Calculated properties

Q: What does r2SCAN-D4//ωB97X-D3(BJ) give for the reactant complex of the gas-phase ligand exchange MoO2Br2 + Zn(C2H5)2 → MoO2(C2H5)Br + Zn(C2H5)Br (singlet) (remark: not checked against measurements)?
A: The relative enthalpy at 298 K (vs. separated reactants) is -24.7 kJ/mol.